When the (11$\bar{2}$0) face of YLa (space group P$\bar{6}$m2) (8.9 Å film) is calculated with LDA, the average nearest-neighbour interatomic distance is 3.427 Å, the separation of the film's two opposite outermost atomic planes is 7.100 Å and the minimum atomic pair distance r$_{min}$ is 3.391 Å. When the (11$\bar{2}$0) face of ordered In$_{0.25}$Ga$_{0.5}$Al$_{0.25}$Sb (space group R3m) (11.0 Å film) is calculated with r²SCAN, the average nearest-neighbour interatomic distance is 2.670 Å, the separation of the film's two opposite outermost atomic planes is 9.843 Å and the minimum atomic pair distance r$_{min}$ is 2.624 Å. We ran PBE on the (111) face of fcc elemental silver (7.2 Å film) and found that its average nearest-neighbour interatomic distance is 2.912 Å, its separation of the film's two opposite outermost atomic planes is 4.739 Å and its minimum atomic pair distance r$_{min}$ is 2.912 Å. When the (010) face of TiTa$_{3}$ (space group Cmmm) (4.7 Å film) is calculated with PBE, the average nearest-neighbour interatomic distance is 2.680 Å, the separation of the film's two opposite outermost atomic planes is 2.155 Å and the minimum atomic pair distance r$_{min}$ is 2.646 Å. We ran PBEsol on the (010) face of PtIrGeSi (space group Pmc2$_{1}$) (12.2 Å film) and found that its average nearest-neighbour interatomic distance is 2.411 Å, its separation of the film's two opposite outermost atomic planes is 10.88 Å and its minimum atomic pair distance r$_{min}$ is 2.308 Å. When the (110) face of AlPt (space group P4/mmm) (13.7 Å film) is calculated with PBE, the average nearest-neighbour interatomic distance is 2.634 Å, the separation of the film's two opposite outermost atomic planes is 11.44 Å and the minimum atomic pair distance r$_{min}$ is 2.564 Å. When the (11$\bar{2}$0) face of WSiC$_{2}$ (space group P3m1) (9.3 Å film) is calculated with PBEsol, the average nearest-neighbour interatomic distance is 1.897 Å, the separation of the film's two opposite outermost atomic planes is 7.947 Å and the minimum atomic pair distance r$_{min}$ is 1.812 Å. When the (110) face of zinc-blende ZnSe (space group F$\bar{4}$3m) (6.1 Å film) is calculated with PBE, the average nearest-neighbour interatomic distance is 2.430 Å, the separation of the film's two opposite outermost atomic planes is 4.345 Å and the minimum atomic pair distance r$_{min}$ is 2.411 Å. We ran r²SCAN on the (110) face of rock-salt lanthanum monotelluride (space group Fm$\bar{3}$m) (9.0 Å film) and found that its average nearest-neighbour interatomic distance is 3.175 Å, its separation of the film's two opposite outermost atomic planes is 7.149 Å and its minimum atomic pair distance r$_{min}$ is 3.096 Å. When the (001) face of tetragonal rutile vanadium dioxide (5.6 Å film) is calculated with PBEsol, the average nearest-neighbour interatomic distance is 1.773 Å, the separation of the film's two opposite outermost atomic planes is 4.414 Å and the minimum atomic pair distance r$_{min}$ is 1.739 Å. We ran PBE on the (110) surface of TiTaSi4 (space group C2/m) (3.4 Å film) and found that its average nearest-neighbour interatomic distance is 2.446 Å, its separation of the film's two opposite outermost atomic planes is 2.501 Å and its minimum atomic pair distance r$_{min}$ is 2.390 Å. When the (110) face of silicon diselenide (space group I$\bar{4}$2d) (6.3 Å film) is calculated with PBE, the average nearest-neighbour interatomic distance is 2.206 Å, the separation of the film's two opposite outermost atomic planes is 6.527 Å and the minimum atomic pair distance r$_{min}$ is 2.095 Å.